Calculated properties

| compound | symmetry | case | experimental value | functional | remark | formation energy [eV/atom] |
|---|---|---|---|---|---|---|
| Cs2OsO2Cl4 | I4/mmm | - | - | hybrid DFT (HSE06) | - | -1.38 |
| Ru5Ni2 | R-3m | - | - | DFT (PBEsol) | - | 0.15 |
| LaAg2Sn | P63/mmc | - | - | MACE-MPA-0 (machine-learned potential) | - | -0.46 |
| Ti2Pt2In | P4/mbm | - | - | DFT (r2SCAN) | - | -0.86 |
| Hf4Ta4Te3Se | I4mm | - | - | r²SCAN+SOC | doubtful: it includes the strain energy of another functional's geometry | -0.59 |
| La3InSn3 | C2/m | - | - | DFT (PBEsol) | - | -0.75 |
| RhPt4Pd7 | P-3m1 | - | - | hybrid DFT (HSE06) | - | -0.02 |
| Ca3N2 | P-3m1 | - | Ca3N2 (hexagonal): formation enthalpy = -432 kJ/mol | WC | doubtful: it includes the strain energy of another functional's geometry | -1.06 |
| YRhGa | Pnma | - | - | PET-OMAD-S (machine-learned potential) | - | -0.90 |
| Mg4La2PtCu | Amm2 | - | - | optB86b-vdW | doubtful: it includes the strain energy of another functional's geometry | -0.44 |
| LaNi3Zn2 | Cmcm | - | - | MACE-MPA-0 (machine-learned potential) | - | -0.30 |
| Sr6N2BiSb | Fm-3m | - | - | DFT (PBEsol) | - | -0.98 |
| Y2Cu6Al | P-3m1 | - | - | hybrid DFT (HSE06) | doubtful: it includes the strain energy of another functional's geometry | -0.25 |
| Zr4Se3Te5 | Pm | 2D sheet, layer number N = 1 | - | PET-MAD-S 1.6 (machine-learned potential) | doubtful: it includes the strain energy of another functional's geometry | -1.24 |
| RbPt2S3 | R-3m | - | - | DFT (PBEsol) | - | -0.72 |
| BaCa2ScTi2O9 | P-3m1 | - | - | DFT (r2SCAN) | - | -3.25 |
| RuNi3Ge2 | Pmc21 | - | - | PET-OMat-S (machine-learned potential) | - | -0.25 |
| TaWReS6 | Cm | - | - | HSE06+D3(BJ) | doubtful: it includes the strain energy of another functional's geometry | -1.07 |
| Zr2Zn2GaAl | P-6m2 | - | - | hybrid DFT (HSE06) | doubtful: it includes the strain energy of another functional's geometry | -0.52 |
| PdTa2S4TeSe | Cm | - | - | rev-vdW-DF2 | - | -0.84 |
| La2FeCo3As2N2 | Cm | - | - | MACE-MPA-0 (machine-learned potential) | - | -0.76 |
| Hf6VCN6 | I4/mmm | - | - | SCAN | doubtful: it includes the strain energy of another functional's geometry | -1.74 |
| Au4C6Se3S3 | P1 | - | - | SOGGA | doubtful: it includes the strain energy of another functional's geometry | 0.21 |
| Tl2HgSnTe4 | I-42m | - | - | DFT (LDA) | - | -0.19 |